trigonal AcCuTeO₆ (P312, #149), +3.6% shear deformation between [11-20] and [0001]
functional: HSE06 hybrid DFT
lowest optical phonon frequency at Γ (imaginary shown as negative): 87.04 cm-1